Computed values

NiAuSn8 (No. 21)
functional: MACE-MPA-0 (machine-learned potential)
G_VRH: 13.43 GPa
aggregate Young's modulus Y (VRH): 37.17 GPa

Ca3Ag3PBi2 (No. 174)
functional: r2SCAN+D3(BJ)
remark: doubtful
G_VRH: 32.55 GPa
aggregate Young's modulus Y (VRH): 82.80 GPa
C11: 96.18 GPa
C12: 35.59 GPa
C13: 44.04 GPa
C33: 106.4 GPa

Hf3Ge3Si6N16 (No. 1)
functional: PET-OMat-S+D3(BJ) (machine-learned potential)
G_VRH: 74.53 GPa
aggregate Young's modulus Y (VRH): 193.1 GPa
νH: 0.295
longitudinal sound velocity vl (polycrystalline): 6.816 km/s
transverse elastic wave velocity in the polycrystal: 3.673 km/s
θD from elastic constants: 528.8 K

NdSH (P4/nmm)
functional: SevenNet-0 (machine-learned potential)
G_VRH: 41.91 GPa
aggregate Young's modulus Y (VRH): 108.8 GPa
C11: 159.3 GPa
C12: 68.26 GPa
C13: 67.44 GPa
C33: 104.4 GPa

antifluorite Be2C
functional: PET-MAD-S 1.6 (machine-learned potential)
G_VRH: 221.8 GPa
aggregate Young's modulus Y (VRH): 469.6 GPa
C11: 538.5 GPa
C12: -3.21 GPa
C44: 194.0 GPa
νH: 0.059
experiment: Young's modulus = 350 GPa, Poisson's ratio = 0.1 (ceramic, 298 K, hot pressed, 92% dense, 90-96% pure)

MnCo2TiO6 (R3)
functional: PET-OMat-S (machine-learned potential)
G_VRH: 66.93 GPa
aggregate Young's modulus Y (VRH): 176.8 GPa
C11: 288.0 GPa
C12: 132.6 GPa
C13: 106.4 GPa
C33: 229.8 GPa

ordered Si0.5Ge0.5 (No. 44)
functional: GFN1-xTB (tight binding)
G_VRH: 38.46 GPa
aggregate Young's modulus Y (VRH): 98.84 GPa

zinc-blende CdSe (No. 216)
functional: PBEsol
G_VRH: 15.45 GPa
aggregate Young's modulus Y (VRH): 42.20 GPa
C11: 64.01 GPa
C12: 46.48 GPa
C44: 22.57 GPa
experiment: CdSe (F-43m): Young's modulus = 53 GPa (film, on GaSb (211)B substrate, nanoindentation); CdSe (P63mc): shear modulus = 15 GPa (polycrystal, 298 K)

Cd4MgSe2Te3 (No. 44)
functional: PET-OMAD-S (machine-learned potential)
G_VRH: 13.57 GPa
aggregate Young's modulus Y (VRH): 36.83 GPa
νH: 0.357
longitudinal sound velocity vl (polycrystalline): 3.376 km/s
transverse elastic wave velocity in the polycrystal: 1.593 km/s
θD from elastic constants: 169.0 K

KPdS6I (No. 149)
functional: MACE-MPA-0 (machine-learned potential)
G_VRH: 3.72 GPa
aggregate Young's modulus Y (VRH): 10.46 GPa
C11: 29.60 GPa
C12: 22.00 GPa
C13: 12.43 GPa
C33: 19.92 GPa

La2NiAlO6 (No. 123)
functional: MACE-MPA-0 (machine-learned potential)
G_VRH: 101.8 GPa
aggregate Young's modulus Y (VRH): 257.5 GPa
C11: 309.9 GPa
C12: 121.5 GPa
C13: 128.0 GPa
C33: 270.4 GPa

In3AlP3Sb (No. 38), on the lattice of Ga3AlP3Sb
functional: PBE
G_VRH: 14.71 GPa
aggregate Young's modulus Y (VRH): 42.27 GPa
νH: 0.437
longitudinal sound velocity vl (polycrystalline): 4.993 km/s
transverse elastic wave velocity in the polycrystal: 1.670 km/s

TlIn3PAs3 (No. 38)
functional: PET-MAD-S 1.6 (machine-learned potential)
G_VRH: 24.33 GPa
aggregate Young's modulus Y (VRH): 63.74 GPa
νH: 0.310
longitudinal sound velocity vl (polycrystalline): 3.866 km/s
transverse elastic wave velocity in the polycrystal: 2.030 km/s
θD from elastic constants: 221.8 K

Ga2AlSb3 (No. 44)
functional: MACE-MPA-0 (machine-learned potential)
G_VRH: 25.70 GPa
aggregate Young's modulus Y (VRH): 65.98 GPa

O3-KCrS2
functional: r2SCAN
G_VRH: 39.29 GPa
aggregate Young's modulus Y (VRH): 97.12 GPa
C11: 125.2 GPa
C12: 31.34 GPa
C13: 33.01 GPa
C33: 107.7 GPa

Zr2SnGeO8 (I-42m)
functional: MACE-MPA-0 (machine-learned potential)
G_VRH: 66.65 GPa
aggregate Young's modulus Y (VRH): 180.4 GPa
C11: 366.3 GPa
C12: 153.0 GPa
C13: 126.8 GPa
C33: 311.5 GPa